Computed values

crystal  space group  case  functional  remark  E_vac − EF [eV]
FeCo₅Pd₂  P3m1  (11-20) surface plane, 5.1 Å slab  DFT (PBEsol)  -  4.62
Li₂CuSn₂  I4₁/amd  (101) surface plane, 8.6 Å slab  rev-vdW-DF2  -  3.83
Mg6CuZn  I4/mmm  (100) surface, 4.4 Å film  HSE06 hybrid DFT  doubtful  3.59
Ti₃Nb₂Ru₅  P4/mmm  (110) surface plane, 4.3 Å slab  r2SCAN meta-GGA  -  4.36
YbNi2Ge2  I4/mmm  (100) surface, 4.0 Å film  rev-vdW-DF2  -  4.30
cubic CaAuBi  -  (110) surface plane, 9.7 Å slab  DFT (PBEsol)  -  3.37
LiPdH  P4/mmm  (110) surface plane, 21.4 Å slab  r²SCAN-L  -  3.32
MnCr₂TeO₈  Cmmm  (100) surface plane, 9.5 Å slab  r²SCAN+rVV10  not the ground state  5.89
Y₄Zn₃Sn  R-3m  (10-10) surface plane, 4.4 Å slab  WC  -  2.52
Co₃Ga₂Ge₂  Immm  (100) surface plane, 3.9 Å slab  r2SCAN meta-GGA  -  4.82
LaNiCuAl₂  P4/nmm  (100) surface plane, 8.4 Å slab  r2SCAN meta-GGA  -  3.73
Sc4CoPd2Zn  R-3m  (10-10) surface, 6.6 Å film  HSE06 hybrid DFT  -  3.34